Q: What does DFT-PBEsol give for MgRh4Zn3Zr4 (I4mm) (-1.6% uniaxial strain parallel to [001])?
A: The DOS within ~0.4 eV of EF is 0.605 states/eV per atom, the E_strain is 1.867 meV/atom and the applied uniaxial stress (σ > 0 for tension) is -2.288 GPa.

Task: estimate the MACE-MPA-0 (machine-learned potential) result for Li2PtSc (P4/mmm) (pressurized to 10 GPa) (remark: without LO-TO splitting).
Answer: highest-frequency Γ mode without LO–TO splitting 442 cm^-1

Q: What does MACE-MPA-0 (machine-learned potential) give for ORb2SSeZn2 (Cm)?
A: The bulk modulus B0 is 24 GPa.

Q: What does PET-OMat-S (machine-learned potential) give for CrHf2N (Immm) (remark: without LO-TO splitting)?
A: The highest-frequency Γ mode without LO–TO splitting is 768 cm^-1.

Q: What does mBEEF give for MoReV2 (F-43m)?
A: The volume per atom is 13.9 Å³/atom.

Task: estimate the SevenNet-0 (machine-learned potential) result for TaS (P63/mmc).
Answer: min. optical phonon freq. at Γ (imag. as negative) 94.83 cm^-1

Task: estimate the DFT-r2SCAN result for AlGaO3 (R-3).
Answer: bulk modulus B0 246 GPa

Task: estimate the r2SCAN+rVV10 result for AlCoIrTa (R3m).
Answer: heat of formation -0.70 eV per atom

Q: What does DFT-HSE06 give for AsBr6Cs2Na (Fm-3m)?
A: The calculated density is 4.003 g cm⁻³, the nearest-neighbor distance averaged over all atoms is 2.936 angstrom, the a is 11.18 angstrom and the As-site bond length averaged over the 6 nearest neighbours is 2.643 angstrom.

Task: estimate the SevenNet-0 (machine-learned potential) result for CaGa4O7 (C2/c).
Answer: heat of formation -2.13 eV per atom

Q: What does optB88-vdW give for GaCl (Cmcm) (-0.8% uniaxial strain along [001])?
A: The volume per atom is 25.7 Å³/atom.

Q: What does PET-MAD-S 1.6 (machine-learned potential) give for FrScSe2 (P63/mmc)?
A: The heat of formation is -1.75 eV per atom.

Task: estimate the PET-MAD-S 1.6 (machine-learned potential) result for BaAu2Si2 (I4/mmm).
Answer: Hill shear modulus 37.04 GPa, modulus of elasticity (Hill average) 96.05 GPa, elastic stiffness constant C11 107.9 GPa, elastic stiffness constant C12 52.74 GPa, elastic stiffness constant C13 65.48 GPa and elastic stiffness constant C33 133.9 GPa

Q: What does DFT-r2SCAN give for HfPdTi (P4/nmm)?
A: The calculated density is 10.46 g cm⁻³, the nearest-neighbor distance averaged over all atoms is 2.781 angstrom, the a is 3.183 angstrom, the c lattice constant is 10.43 angstrom and the Pd-site bond length averaged over the 13 nearest neighbours is 2.954 angstrom.

Q: What does DFT-PBEsol give for NbO6Pb2Ti (P4/mmm)?
A: The heat of formation is -2.23 eV per atom.

Task: estimate the CHGNet 0.3.0 (machine-learned potential) result for FeNaO3 (R-3c) (keeping the NaRuO3 lattice).
Answer: min. optical phonon freq. at Γ (imag. as negative) 29.79 cm^-1